Computed values

At the DFT-r2SCAN level, NbNiZn2 in #139 shows a magnetic polarization J of 0.14 T and a spin polarization of the density of states at the Fermi level of -26 %.